Relaxed structures from a DFT study of Si in place of Hf at the 180° domain wall on (010) in polar orthorhombic (Pca21) HfO2

They can include metastable forms and reference structures, such as a clean host or a free molecule. Learned potentials proposed many of the starting structures, and made any amorphous part.

The defect with the wall at one place (Hf71O144Si), relaxed in r2SCAN+rVV10:
216
Lattice="5.1112 5.1266 0 -5.1112 5.1266 0 -0.0006 -0.0001 44.4468" pbc="T T T"
Hf 0.095 2.495 1.168
Hf -2.462 5.217 1.168
Hf 2.649 5.217 1.168
Hf 0.095 7.622 1.167
O -0.704 0.721 2.163
O 1.851 1.86 2.164
O -0.704 5.847 2.163
O 1.851 6.987 2.164
O -0.824 3.314 2.761
O -3.379 4.392 2.761
O 1.732 4.392 2.761
O -0.824 8.441 2.761
Hf -2.573 2.725 3.802
Hf 2.538 2.725 3.802
Hf -0.018 4.98 3.801
Hf -0.018 10.107 3.801
O -1.286 1.368 4.748
O -3.841 6.335 4.748
O 1.27 6.335 4.748
O -1.286 6.495 4.748
O 1.274 3.78 5.156
O -1.281 3.923 5.156
O 3.83 3.923 5.156
O 1.274 8.906 5.156
Hf -0.014 2.408 6.094
Hf -2.569 5.294 6.095
Hf 2.542 5.294 6.095
Hf -0.014 7.534 6.094
O 1.833 1.896 7.061
O -0.722 5.804 7.061
O 4.389 5.804 7.061
O 1.833 7.022 7.061
O -0.728 3.235 7.784
O -3.283 4.463 7.785
O 1.829 4.463 7.785
O -0.728 8.362 7.784
Hf -2.585 2.731 8.744
Hf 2.526 2.731 8.744
Hf -0.03 4.966 8.743
Hf -0.03 10.093 8.743
O -1.311 1.353 9.69
O -3.866 6.342 9.69
O 1.245 6.343 9.691
O -1.311 6.48 9.691
O 1.245 3.764 10.098
O -1.311 3.931 10.098
O 3.801 3.931 10.098
O 1.245 8.891 10.098
Hf -0.056 2.414 11.036
Hf -2.612 5.279 11.037
Hf 2.499 5.28 11.036
Hf -0.056 7.541 11.036
O 1.681 1.817 12.084
O -0.874 5.875 12.084
O 4.238 5.875 12.084
O 1.681 6.944 12.084
O -0.764 3.271 12.681
O -3.319 4.42 12.682
O 1.793 4.42 12.682
O -0.764 8.397 12.681
Hf -2.527 2.645 13.67
Hf 2.584 2.644 13.67
Hf 0.027 5.042 13.67
Hf 0.027 10.169 13.67
O -1.333 1.396 14.866
O 1.231 3.618 14.862
O -1.324 4.065 14.864
O 3.787 4.065 14.865
O -3.889 6.288 14.868
O 1.222 6.288 14.868
O -1.333 6.522 14.867
O 1.23 8.745 14.863
Hf -0.126 2.643 16.048
Hf -2.683 5.038 16.048
Hf 2.427 5.038 16.047
Hf -0.127 7.77 16.048
O -1.898 3.259 17.043
O 3.214 3.26 17.046
O 0.658 4.418 17.043
O 0.661 9.543 17.046
O 0.753 1.818 17.652
O -1.803 5.857 17.654
O 3.309 5.859 17.652
O 0.752 6.944 17.653
Hf -0.055 0.145 18.684
Hf -0.054 5.269 18.685
Hf -2.61 7.531 18.686
Hf 2.501 7.53 18.683
O 1.203 3.755 19.626
O -1.353 3.914 19.628
O 3.761 3.92 19.631
O 1.202 8.883 19.634
O 1.196 1.202 20.042
O 1.196 6.335 20.04
O -1.358 6.465 20.041
O 3.752 6.468 20.04
Hf -0.081 2.718 20.978
Hf -2.636 4.946 20.971
Hf 2.472 4.957 20.978
Hf -0.083 7.844 20.974
O -1.947 3.215 21.944
O 3.153 3.214 21.926
O 0.599 4.461 21.922
O 0.624 9.566 21.96
O 0.609 1.877 22.668
O -1.955 5.777 22.669
O 3.153 5.791 22.675
O 0.594 7.026 22.678
Hf -0.092 0.161 23.631
Hf -0.101 5.278 23.62
Hf -2.641 7.499 23.615
Hf 2.445 7.528 23.641
O 1.167 3.754 24.508
O 3.736 3.883 24.509
O -1.381 3.901 24.557
O 1.161 8.909 24.655
O 1.175 1.209 25.011
O 1.166 6.326 24.969
O -1.373 6.447 24.989
O 3.731 6.454 24.973
Hf 2.436 4.911 25.813
Hf -0.099 2.701 25.926
Hf -2.643 4.98 25.938
Hf -0.123 7.849 25.959
O -1.989 3.212 26.8
O 3.046 3.157 26.771
O 0.6 4.408 26.819
O 0.382 9.63 27.021
O 3.154 5.729 27.534
O -1.852 5.768 27.588
O 0.721 7.036 27.567
O 0.415 1.716 27.687
Si 4.662 5.389 28.209
Hf 0.122 5.319 28.545
Hf -2.479 7.472 28.58
Hf 2.634 7.578 28.562
O -1.057 9.137 29.22
O 1.425 3.836 29.355
O -1.125 3.895 29.393
O -3.641 3.776 29.478
O -1.046 1.235 29.674
O -1.097 6.497 29.836
O 1.445 6.369 29.869
O -3.602 6.492 30.006
Hf 0.152 2.727 30.735
Hf -2.453 4.977 30.727
Hf 2.73 4.969 30.728
Hf 0.169 7.93 30.729
O -1.736 8.364 31.622
O -1.741 3.194 31.668
O -4.297 4.504 31.731
O 0.84 4.472 31.677
O -1.759 5.795 32.446
O 3.38 5.806 32.417
O 0.806 7.055 32.428
O 0.767 1.957 32.499
Hf 0.13 0.202 33.413
Hf 0.124 5.315 33.365
Hf -2.434 7.539 33.366
Hf 2.681 7.542 33.381
O -3.707 3.807 34.313
O 1.404 3.814 34.305
O -1.153 3.918 34.299
O -1.162 9.042 34.286
O 1.394 6.368 34.735
O -1.158 6.485 34.74
O -1.165 1.354 34.754
O -3.699 6.382 34.763
Hf 0.12 2.757 35.655
Hf -2.431 4.975 35.658
Hf 2.668 4.974 35.656
Hf 0.116 7.875 35.655
O -1.749 3.248 36.624
O -4.313 4.485 36.618
O 0.802 4.483 36.623
O -1.752 8.373 36.619
O 0.777 1.922 37.361
O -1.772 5.811 37.359
O 3.332 5.807 37.361
O 0.784 7.044 37.355
Hf 0.083 0.182 38.306
Hf 0.085 5.309 38.311
Hf -2.472 7.546 38.307
Hf 2.642 7.544 38.308
O -3.755 3.794 39.253
O 1.356 3.795 39.255
O -1.198 3.932 39.255
O 3.912 3.931 39.254
O -1.2 1.379 39.666
O -3.755 6.346 39.664
O 1.355 6.347 39.665
O -1.2 6.507 39.664
Hf 0.091 2.735 40.599
Hf -2.466 4.989 40.598
Hf 2.646 4.989 40.599
Hf 0.091 7.862 40.599
O -1.651 3.33 41.655
O -4.206 4.393 41.654
O 0.905 4.393 41.655
O -1.651 8.457 41.655
O 0.766 1.864 42.245
O -1.788 5.858 42.244
O 3.323 5.857 42.244
O 0.766 6.991 42.245
Hf -0.036 0.092 43.231
Hf -0.036 5.218 43.231
Hf -2.59 7.626 43.231
Hf 2.521 7.626 43.231
O -1.252 1.517 44.429
O 1.313 3.735 44.432
O -1.243 3.98 44.43
O 3.869 3.98 44.43
O -3.806 6.198 44.426
O 1.305 6.198 44.426
O -1.252 6.643 44.429
O 1.313 8.862 44.431

The defect with the wall at one place (Hf71O144Si), relaxed in r2SCAN+rVV10:
216
Lattice="5.1112 5.1266 0 -5.1112 5.1266 0 -0.0006 -0.0001 44.4468" pbc="T T T"
O -1.276 1.513 0.024
O 1.288 3.736 0.029
O -1.268 3.97 0.031
O 3.843 3.971 0.032
O -3.833 6.193 0.027
O 1.278 6.193 0.026
O -1.277 6.64 0.023
O 1.287 8.862 0.028
Hf 0.08 2.489 1.21
Hf -2.473 5.221 1.21
Hf 2.637 5.221 1.21
Hf 0.08 7.615 1.209
O -0.707 0.716 2.208
O 1.851 1.873 2.207
O -0.704 5.84 2.204
O 1.852 7 2.204
O -0.797 3.314 2.815
O -3.354 4.4 2.814
O 1.757 4.402 2.816
O -0.799 8.44 2.815
Hf -2.547 2.728 3.845
Hf 2.563 2.728 3.847
Hf 0.008 4.989 3.847
Hf 0.009 10.113 3.846
O -1.248 1.375 4.795
O -3.807 6.339 4.793
O 1.306 6.345 4.79
O -1.25 6.503 4.788
O 1.312 3.794 5.204
O -1.243 3.924 5.202
O 3.868 3.93 5.204
O 1.313 8.917 5.202
Hf 0.036 2.414 6.136
Hf -2.519 5.302 6.14
Hf 2.59 5.312 6.133
Hf 0.035 7.54 6.139
O -0.67 0.692 7.122
O 1.911 1.917 7.088
O -0.645 5.797 7.084
O 1.9 7.043 7.106
O -0.641 3.232 7.84
O -3.2 4.466 7.837
O 1.909 4.482 7.832
O -0.656 8.38 7.831
Hf -2.492 2.73 8.803
Hf 2.594 2.759 8.777
Hf 0.054 4.981 8.782
Hf 0.045 10.097 8.793
O -3.783 6.375 9.671
O 1.333 6.358 9.719
O -1.214 6.503 9.67
O -1.208 1.349 9.817
O -3.778 3.805 10.136
O -1.213 3.932 10.132
O 1.327 3.811 10.152
O 3.889 3.922 10.174
Hf -2.483 5.347 10.976
Hf 0.076 2.409 11.12
Hf 2.596 5.278 11.1
Hf 0.052 7.556 11.088
O -3.094 7.101 11.934
O -0.647 5.85 11.981
O 1.943 7.046 11.962
O -0.43 0.627 12.184
O -0.767 3.221 12.73
O -3.198 4.53 12.697
O 1.807 4.491 12.751
O -0.458 8.54 12.848
Si -4.708 4.869 13.371
Hf 2.43 2.786 13.742
Hf -0.171 4.939 13.707
Hf 2.429 7.806 13.724
O 1.009 1.12 14.382
O -1.473 6.422 14.517
O 1.077 6.362 14.555
O 3.592 6.482 14.641
O 0.999 9.022 14.837
O 1.049 3.76 14.999
O -1.492 3.889 15.03
O 3.555 3.765 15.167
Hf -0.217 2.327 15.891
Hf -2.777 5.288 15.89
Hf 2.405 5.281 15.889
Hf -0.201 7.53 15.897
O 1.687 1.893 16.784
O -0.889 5.785 16.839
O 1.692 7.063 16.83
O 4.247 5.754 16.893
O -0.855 3.203 17.589
O -3.428 4.451 17.578
O 1.711 4.461 17.607
O -0.815 8.301 17.66
Hf 2.387 2.717 18.528
Hf -0.172 4.942 18.526
Hf 2.383 7.841 18.543
Hf -0.177 10.055 18.575
O 1.115 1.215 19.448
O 1.107 6.338 19.461
O -1.451 6.443 19.467
O 3.66 6.45 19.476
O 1.111 3.771 19.902
O -1.441 3.889 19.897
O 3.652 3.875 19.924
O 1.118 8.902 19.916
Hf -0.163 2.382 20.817
Hf -2.716 5.283 20.817
Hf 2.383 5.282 20.819
Hf -0.168 7.499 20.817
O 1.704 1.883 21.782
O -0.85 5.774 21.785
O 4.264 5.772 21.78
O 1.701 7.008 21.787
O -0.832 3.213 22.517
O -3.38 4.449 22.523
O 1.724 4.445 22.521
O -0.825 8.335 22.523
Hf -2.689 2.712 23.469
Hf 2.425 2.711 23.469
Hf -0.132 4.947 23.472
Hf -0.13 10.074 23.467
O 1.153 1.198 24.417
O 1.152 6.324 24.418
O -1.403 6.462 24.417
O 3.708 6.463 24.415
O 1.154 3.749 24.826
O -1.402 3.91 24.826
O 3.708 3.911 24.826
O 1.154 8.876 24.827
Hf -0.137 2.394 25.761
Hf -2.693 5.267 25.761
Hf 2.419 5.267 25.76
Hf -0.137 7.522 25.762
O 1.602 1.798 26.819
O -0.955 5.864 26.818
O 4.157 5.864 26.818
O 1.602 6.925 26.819
O -0.814 3.266 27.406
O -3.371 4.397 27.405
O 1.74 4.397 27.404
O -0.814 8.392 27.406
Hf -2.569 2.63 28.393
Hf 2.543 2.63 28.393
Hf -0.011 5.039 28.392
Hf -0.011 10.165 28.392
O -1.36 1.396 29.595
O 1.206 3.614 29.591
O -1.351 4.06 29.588
O 3.76 4.06 29.588
O -3.916 6.277 29.591
O 1.196 6.277 29.591
O -1.36 6.522 29.595
O 1.205 8.74 29.591
Hf -0.142 2.637 30.777
Hf -2.695 5.041 30.776
Hf 2.416 5.041 30.776
Hf -0.142 7.763 30.777
O -1.897 3.271 31.773
O 3.214 3.271 31.773
O 0.657 4.412 31.771
O 0.657 9.538 31.772
O 0.777 1.818 32.371
O -1.779 5.865 32.371
O 3.332 5.865 32.371
O 0.777 6.945 32.371
Hf -0.029 0.151 33.41
Hf -0.029 5.278 33.41
Hf -2.585 7.533 33.411
Hf 2.526 7.533 33.411
O 1.239 3.764 34.357
O -1.317 3.923 34.357
O 3.794 3.923 34.357
O 1.239 8.89 34.357
O -1.321 1.351 34.764
O -3.877 6.335 34.764
O 1.235 6.335 34.764
O -1.321 6.478 34.764
Hf -0.033 2.724 35.703
Hf -2.589 4.964 35.704
Hf 2.523 4.964 35.704
Hf -0.033 7.85 35.703
O -1.88 3.236 36.67
O -4.436 4.454 36.67
O 0.675 4.454 36.67
O -1.88 8.362 36.67
O 0.681 1.896 37.393
O -1.875 5.795 37.393
O 3.236 5.795 37.393
O 0.681 7.023 37.393
Hf -0.017 0.165 38.352
Hf -0.017 5.291 38.352
Hf -2.573 7.527 38.353
Hf 2.538 7.527 38.353
O 1.263 3.778 39.3
O -1.293 3.916 39.299
O 3.819 3.916 39.299
O 1.264 8.905 39.299
O -1.292 1.367 39.706
O -3.847 6.327 39.706
O 1.264 6.327 39.706
O -1.292 6.494 39.706
Hf 0.009 2.717 40.645
Hf -2.546 4.978 40.646
Hf 2.565 4.978 40.646
Hf 0.009 7.844 40.644
O -1.727 3.315 41.693
O -4.283 4.382 41.693
O 0.828 4.382 41.694
O -1.727 8.441 41.693
O 0.718 1.859 42.289
O -1.839 5.838 42.29
O 3.273 5.838 42.29
O 0.718 6.986 42.289
Hf -0.073 0.089 43.279
Hf 2.48 2.487 43.279
Hf -0.073 5.215 43.279
Hf 2.48 7.613 43.279

The defect with the wall at one place (Hf71O144Si), relaxed in r2SCAN+rVV10:
216
Lattice="5.1112 5.1266 0 -5.1112 5.1266 0 -0.0006 -0.0001 44.4468" pbc="T T T"
O 1.28 3.727 -0.002
O 1.28 8.853 -0.002
Hf 0.062 2.486 1.18
Hf -2.495 5.208 1.18
Hf 2.616 5.208 1.18
Hf 0.062 7.613 1.18
O 1.818 1.852 2.175
O -0.736 5.838 2.174
O 4.375 5.837 2.174
O 1.818 6.978 2.175
O -0.857 3.305 2.774
O -3.412 4.384 2.773
O 1.699 4.384 2.774
O -0.857 8.431 2.774
Hf -2.607 2.716 3.815
Hf 2.504 2.716 3.815
Hf -0.051 4.972 3.813
Hf -0.051 10.098 3.813
O -1.32 1.359 4.759
O -3.875 6.327 4.759
O 1.236 6.327 4.759
O -1.32 6.486 4.759
O 1.24 3.772 5.167
O -1.315 3.915 5.167
O 3.796 3.914 5.167
O 1.24 8.898 5.167
Hf -0.047 2.399 6.106
Hf -2.603 5.285 6.107
Hf 2.508 5.285 6.107
Hf -0.047 7.526 6.106
O 1.799 1.887 7.073
O -0.756 5.796 7.073
O 4.356 5.795 7.072
O 1.8 7.014 7.072
O -0.762 3.227 7.796
O -3.317 4.455 7.796
O 1.795 4.455 7.796
O -0.761 8.354 7.796
Hf -2.619 2.723 8.756
Hf 2.492 2.722 8.756
Hf -0.064 4.958 8.755
Hf -0.063 10.085 8.755
O -3.899 6.334 9.703
O 1.211 6.335 9.7
O -1.345 6.471 9.702
O 3.767 6.472 9.701
O 1.21 3.756 10.109
O -1.345 3.923 10.109
O 3.766 3.923 10.109
O 1.211 8.883 10.11
Hf -0.091 2.406 11.047
Hf -2.646 5.271 11.05
Hf 2.465 5.272 11.047
Hf -0.09 7.532 11.047
O 1.645 1.808 12.098
O -0.906 5.866 12.095
O 4.204 5.866 12.093
O 1.649 6.938 12.092
O -0.802 3.262 12.691
O -3.354 4.413 12.696
O 1.758 4.413 12.692
O -0.799 8.39 12.693
Hf -2.565 2.636 13.683
Hf 2.55 2.637 13.681
Hf -0.009 5.031 13.683
Hf -0.009 10.163 13.681
O -1.369 1.389 14.875
O 1.194 3.607 14.868
O -1.361 4.053 14.877
O 3.755 4.06 14.877
O -3.928 6.275 14.887
O 1.187 6.281 14.877
O -1.369 6.511 14.874
O 1.192 8.738 14.879
Hf -0.161 2.633 16.062
Hf -2.72 5.023 16.058
Hf 2.393 5.032 16.061
Hf -0.164 7.756 16.057
O 3.171 3.248 17.043
O 0.62 4.413 17.039
O -1.927 3.25 17.064
O 0.647 9.512 17.09
O 0.725 1.797 17.66
O -1.835 5.848 17.655
O 3.274 5.858 17.664
O 0.714 6.941 17.664
Hf -0.088 0.141 18.702
Hf -0.097 5.253 18.687
Hf -2.636 7.509 18.683
Hf 2.449 7.54 18.709
O 1.156 3.724 19.599
O -1.393 3.918 19.648
O 3.724 3.9 19.6
O 1.152 8.88 19.747
O 1.154 6.308 20.026
O -1.387 6.451 20.049
O 3.717 6.461 20.034
O 1.163 1.191 20.074
Hf 2.422 4.912 20.898
Hf -0.108 2.689 21.007
Hf -2.655 4.977 21.02
Hf -0.137 7.835 21.041
O -1.988 3.21 21.886
O 3.043 3.155 21.855
O 0.597 4.397 21.903
O 0.386 9.619 22.107
O 3.162 5.727 22.608
O 0.73 7.023 22.637
O -1.845 5.768 22.66
O 0.425 1.707 22.764
Si 4.665 5.381 23.289
Hf 0.119 5.313 23.625
Hf 2.632 7.573 23.642
Hf -2.485 7.466 23.659
O -1.06 9.133 24.3
O 1.421 3.83 24.438
O -1.129 3.892 24.476
O -3.644 3.769 24.561
O -1.046 1.232 24.752
O 1.442 6.362 24.947
O -1.1 6.493 24.914
O -3.605 6.486 25.088
Hf 0.15 2.722 25.817
Hf -2.456 4.971 25.809
Hf 2.728 4.964 25.808
Hf 0.166 7.924 25.81
O -1.743 3.189 26.75
O -1.738 8.36 26.704
O -4.298 4.498 26.813
O 0.84 4.467 26.759
O -1.759 5.791 27.526
O 3.379 5.801 27.497
O 0.806 7.049 27.508
O 0.766 1.952 27.581
Hf 0.123 5.31 28.446
Hf -2.436 7.534 28.447
Hf 0.128 0.197 28.494
Hf 2.679 7.537 28.462
O -3.709 3.803 29.393
O 1.402 3.81 29.385
O -1.155 3.913 29.378
O -1.164 9.036 29.366
O -1.167 1.348 29.836
O -3.701 6.379 29.845
O 1.392 6.364 29.818
O -1.16 6.479 29.822
Hf 0.118 2.754 30.736
Hf -2.433 4.969 30.738
Hf 2.666 4.968 30.737
Hf 0.113 7.872 30.735
O -1.761 3.237 31.698
O -4.324 4.486 31.692
O 0.79 4.484 31.697
O -1.764 8.363 31.693
O 0.775 1.922 32.447
O -1.775 5.802 32.445
O 3.33 5.798 32.447
O 0.781 7.044 32.44
Hf 0.091 0.184 33.388
Hf 0.092 5.311 33.394
Hf -2.465 7.536 33.39
Hf 2.649 7.534 33.391
O -3.747 3.802 34.312
O 1.365 3.803 34.314
O -1.19 3.917 34.315
O -1.191 9.042 34.314
O -1.194 1.352 34.757
O -3.749 6.366 34.755
O 1.362 6.366 34.756
O -1.194 6.479 34.756
Hf 0.083 2.746 35.668
Hf -2.473 4.97 35.667
Hf 2.639 4.97 35.668
Hf 0.083 7.874 35.668
O -1.787 3.24 36.634
O -4.341 4.475 36.634
O 0.77 4.475 36.634
O -1.786 8.367 36.634
O 0.749 1.911 37.37
O -1.806 5.803 37.369
O 3.305 5.803 37.37
O 0.748 7.038 37.369
Hf 0.051 0.175 38.32
Hf 0.051 5.301 38.319
Hf -2.505 7.538 38.319
Hf 2.606 7.538 38.319
O 1.322 3.786 39.267
O -1.233 3.925 39.267
O 3.878 3.925 39.267
O 1.322 8.913 39.266
O -1.234 1.373 39.676
O -3.79 6.338 39.676
O 1.322 6.338 39.676
O -1.234 6.499 39.676
Hf 0.057 2.727 40.612
Hf -2.499 4.982 40.61
Hf 2.612 4.982 40.61
Hf 0.057 7.854 40.612
O -1.683 3.324 41.668
O -4.237 4.384 41.668
O 0.874 4.384 41.668
O -1.683 8.45 41.668
O 0.734 1.856 42.255
O -1.82 5.851 42.254
O 3.291 5.851 42.254
O 0.734 6.982 42.256
Hf -0.069 0.084 43.242
Hf -0.069 5.21 43.242
Hf -2.623 7.619 43.243
Hf 2.488 7.619 43.243
O -1.286 1.509 44.44
O -1.277 3.972 44.441
O 3.834 3.972 44.441
O -3.84 6.19 44.437
O 1.271 6.189 44.438
O -1.286 6.635 44.44

The defect with the wall at one place (Hf71O144Si), relaxed in r2SCAN+rVV10:
216
Lattice="5.1112 5.1266 0 -5.1112 5.1266 0 -0.0006 -0.0001 44.4468" pbc="T T T"
O -1.293 1.508 0.003
O 1.262 3.73 0.003
O -1.293 6.634 0.003
O 1.262 8.856 0.003
Hf 0.061 2.479 1.189
Hf -2.501 5.204 1.188
Hf 2.61 5.204 1.188
Hf 0.061 7.606 1.189
O 1.819 1.844 2.178
O -0.733 5.823 2.175
O 4.378 5.823 2.175
O 1.819 6.971 2.178
O -0.855 3.296 2.776
O -3.408 4.37 2.776
O 1.703 4.37 2.776
O -0.855 8.423 2.776
Hf -2.597 2.704 3.822
Hf 2.514 2.704 3.822
Hf -0.042 4.96 3.819
Hf -0.042 10.087 3.819
O -1.304 1.346 4.756
O -3.858 6.312 4.756
O 1.253 6.312 4.756
O -1.304 6.472 4.756
O 1.254 3.762 5.168
O -1.301 3.896 5.168
O 3.811 3.896 5.168
O 1.254 8.888 5.168
Hf -0.024 2.38 6.107
Hf -2.581 5.273 6.108
Hf 2.53 5.273 6.108
Hf -0.024 7.506 6.106
O 1.839 1.881 7.06
O -0.715 5.768 7.059
O 4.396 5.768 7.06
O 1.839 7.007 7.06
O -0.725 3.205 7.797
O -3.279 4.44 7.798
O 1.832 4.44 7.798
O -0.725 8.331 7.797
Hf -2.589 2.708 8.758
Hf 2.522 2.708 8.757
Hf -0.034 4.933 8.756
Hf -0.034 10.059 8.755
O -1.309 1.312 9.671
O -3.864 6.324 9.671
O 1.247 6.324 9.671
O -1.31 6.439 9.671
O 1.245 3.761 10.112
O -1.309 3.874 10.113
O 3.802 3.875 10.114
O 1.245 8.887 10.113
Hf -0.032 2.364 11.029
Hf -2.588 5.266 11.032
Hf 2.522 5.267 11.031
Hf -0.033 7.491 11.03
O 1.836 1.871 11.984
O -0.716 5.755 11.98
O 4.391 5.757 11.986
O 1.835 6.997 11.985
O -0.717 3.191 12.725
O -3.268 4.431 12.726
O 1.842 4.431 12.724
O -0.716 8.316 12.727
Hf -2.58 2.694 13.681
Hf 2.528 2.693 13.683
Hf -0.028 4.923 13.677
Hf -0.029 10.051 13.68
O -1.3 1.309 14.616
O -3.862 6.305 14.603
O 1.254 6.307 14.605
O -1.305 6.427 14.604
O 1.247 3.738 15.024
O -1.302 3.874 15.038
O 3.807 3.878 15.037
O 1.251 8.861 15.029
Hf -0.033 2.374 15.97
Hf -2.595 5.245 15.96
Hf 2.513 5.252 15.96
Hf -0.032 7.486 15.959
O 1.778 1.813 16.94
O -0.804 5.785 16.961
O 4.293 5.806 16.987
O 1.763 6.934 16.98
O -3.286 4.355 17.621
O 1.814 4.376 17.602
O -0.707 8.318 17.62
O -0.712 3.183 17.655
Hf -2.527 2.645 18.634
Hf 2.576 2.652 18.596
Hf 0.045 4.998 18.59
Hf 0.055 10.094 18.561
O -3.813 6.249 19.554
O 1.292 6.254 19.659
O -1.279 6.549 19.73
O -1.286 4.071 19.825
O 3.833 4.062 19.791
O -1.311 1.416 19.851
O 1.288 3.653 19.879
O 1.296 8.767 19.96
Hf -0.089 2.596 21.008
Hf -2.678 5.15 20.999
Hf 2.508 5.114 21.015
Hf -0.113 7.679 21.021
O 1.401 1.591 21.964
O 3.486 3.498 22.032
O -1.587 3.519 22.136
O 1.041 4.11 22.229
O -1.255 6.15 22.248
O 1.341 6.664 22.196
O 0.856 9.383 22.375
O 3.994 6.054 22.504
Hf 2.463 2.483 23.382
Si 5.046 5.131 23.452
Hf -0.031 5.181 23.493
Hf 2.564 7.589 23.561
O 4.042 4.186 24.433
O -4.162 6.071 24.432
O -1.267 4.063 24.598
O 1.351 3.581 24.667
O 1.093 6.213 24.782
O -1.532 6.613 24.808
O 1.416 8.655 24.762
O 3.582 6.639 25.019
Hf -2.709 5.041 25.835
Hf 2.526 5.025 25.849
Hf -0.078 7.819 25.841
Hf -0.119 2.746 25.883
O 3.289 3.346 26.79
O 0.726 4.457 26.848
O 0.654 9.585 26.828
O -1.816 3.4 26.91
O 0.86 1.812 27.35
O -1.762 5.91 27.44
O 3.295 5.881 27.521
O 0.778 7.022 27.466
Hf -0.014 0.194 28.487
Hf -0.011 5.326 28.471
Hf -2.542 7.57 28.452
Hf 2.547 7.576 28.498
O 1.261 3.798 29.401
O -1.291 3.974 29.442
O 3.819 3.954 29.406
O 1.256 8.942 29.415
O 1.262 1.269 29.793
O -1.288 1.393 29.847
O 1.254 6.381 29.838
O -1.303 6.525 29.825
Hf -0.011 2.778 30.769
Hf -2.577 5.01 30.767
Hf 2.539 4.996 30.761
Hf -0.018 7.892 30.77
O -1.884 3.271 31.725
O 3.231 3.265 31.718
O -4.442 4.51 31.711
O 0.684 4.504 31.721
O 0.692 1.932 32.45
O -1.865 5.83 32.454
O 3.236 5.826 32.455
O 0.679 7.068 32.462
Hf -0.007 0.205 33.415
Hf -0.004 5.331 33.418
Hf -2.559 7.556 33.416
Hf 2.55 7.556 33.414
O 1.27 3.819 34.331
O -1.284 3.937 34.332
O 3.827 3.936 34.331
O 1.27 8.949 34.328
O -1.284 1.372 34.77
O -3.839 6.383 34.769
O 1.272 6.383 34.774
O -1.284 6.498 34.773
Hf -0.004 2.763 35.692
Hf -2.56 4.988 35.689
Hf 2.552 4.988 35.69
Hf -0.003 7.889 35.691
O -1.871 3.255 36.645
O 3.242 3.255 36.645
O -4.423 4.491 36.645
O 0.688 4.491 36.647
O 0.681 1.926 37.383
O -1.873 5.815 37.383
O 3.239 5.816 37.382
O 0.68 7.053 37.384
Hf -0.009 0.189 38.34
Hf -0.01 5.316 38.34
Hf -2.564 7.549 38.338
Hf 2.547 7.549 38.338
O 1.266 3.8 39.274
O -1.288 3.934 39.274
O 3.823 3.934 39.274
O 1.266 8.926 39.274
O -1.286 1.382 39.687
O -3.84 6.35 39.687
O 1.271 6.35 39.687
O -1.286 6.509 39.688
Hf 0.009 2.736 40.628
Hf -2.547 4.992 40.624
Hf 2.564 4.992 40.624
Hf 0.009 7.862 40.628
O -1.741 3.322 41.664
O -4.294 4.403 41.664
O 0.817 4.403 41.664
O -1.741 8.449 41.665
O 0.702 1.874 42.269
O -1.85 5.849 42.266
O 3.262 5.849 42.266
O 0.702 7 42.269
Hf -0.09 0.091 43.258
Hf 2.472 2.491 43.259
Hf -0.09 5.217 43.258
Hf 2.472 7.617 43.259
O -1.295 3.966 44.438
O 3.816 3.966 44.438
O -3.845 6.188 44.441
O 1.266 6.188 44.441
